At the DFT-PBEsol level, aluminum antimonide (F-43m) shows a hole conductivity effective mass (directional harmonic mean) of 0.176 m_0. Experiment gives AlSb (F-43m) a hole mass of 0.4 m_e. According to PBE+D3(BJ), a sheet of BiSbTe3 (R3m) (1 layer) has a hole conductivity effective mass (directional harmonic mean) of 0.357 m_0. At the optB88-vdW level, a sheet of WMoTe4 (Pmma) (1 layer) shows a hole conductivity effective mass (directional harmonic mean) of 0.562 m_0. According to r2SCAN+D4, Al2In4P2As3Sb (P1) has a hole conductivity effective mass (directional harmonic mean) of 0.193 m_0. According to DFT-PBEsol, CdMg3SeTeS2 (Pmm2) (remark: doubtful) has a hole conductivity effective mass (directional harmonic mean) of 0.667 m_0. At the DFT-r2SCAN level, a sheet of Hf3ZrSeS7 shows a hole conductivity effective mass (directional harmonic mean) of 0.263 m_0 and a mixing enthalpy ΔH_mix with respect to Hf3ZrS8 and Hf3ZrSe8 in the same 2D structure of 1.293 meV/atom. At the GLLB-SC level, a 2D form of Sn2Pt2Se5S3 shows a hole conductivity effective mass (directional harmonic mean) of 0.412 m_0. According to DFT-r2SCAN, Li4Si2PN3 (Amm2) has a hole conductivity effective mass (directional harmonic mean) of 0.899 m_0. At the DFT-PBE level, Sn2GeSiO8 (C2) (remark: doubtful) shows a hole conductivity effective mass (directional harmonic mean) of 4.629 m_0. At the DFT-r2SCAN level, ordered W0.75Mo0.25O2 (Imm2) shows a hole conductivity effective mass (directional harmonic mean) of 0.494 m_0. At the PBE+D3 level, BiInSe3 (P21/m) shows a hole conductivity effective mass (directional harmonic mean) of 0.362 m_0. According to DFT (LDA), ordered In0.6Ga0.4P (I-4m2) has a hole conductivity effective mass (directional harmonic mean) of 0.139 m_0. According to DFT (LDA), a 2D form of ordered InTe0.5Se0.5 (Cm) (number of layers: 2) has a hole conductivity effective mass (directional harmonic mean) of 2.399 m_0. At the rev-vdW-DF2 level, SnGe7Se5S3 (Pm) shows a hole conductivity effective mass (directional harmonic mean) of 0.383 m_0. At the DFT-PBE level, ordered Sr0.5Ca0.5Br2 (R-3m) shows a hole conductivity effective mass (directional harmonic mean) of 0.836 m_0. According to DFT-PBEsol, Li8SiGeO8 (Amm2) (remark: doubtful) has a hole conductivity effective mass (directional harmonic mean) of 2.853 m_0. According to DFT-PBE, BST50 (Fm-3m) (remark: doubtful) has a hole conductivity effective mass (directional harmonic mean) of 1.129 m_0. According to mBJ, ordered Na0.75Li1.25O (P-43m) (remark: doubtful) has a hole conductivity effective mass (directional harmonic mean) of 2.748 m_0. At the revTPSS level, MgScGaO4 (R3m) (remark: doubtful) shows a hole conductivity effective mass (directional harmonic mean) of 1.417 m_0. According to PBE+D3(BJ), ordered Mg0.5Cd0.5Cl2 (C2/m) has a hole conductivity effective mass (directional harmonic mean) of 1.459 m_0, a Voigt–Reuss–Hill shear modulus of 11.53 GPa, an E_VRH of 29.55 GPa and a polycrystalline Poisson's ratio ν (Hill average) of 0.282. According to PBE+D3(BJ), a sheet of As2S3 (P-1) (1 layer) has a hole conductivity effective mass (directional harmonic mean) of 1.101 m_0. According to rSCAN, Na3AgGe2S6 (P1) (remark: doubtful) has a hole conductivity effective mass (directional harmonic mean) of 1.360 m_0. According to DFT-PBEsol, Al5PAs4 (Cm) has a hole conductivity effective mass (directional harmonic mean) of 0.257 m_0. According to DFT-PBEsol, Hf3Si3N8 (Imm2) (remark: doubtful) has a hole conductivity effective mass (directional harmonic mean) of 2.136 m_0.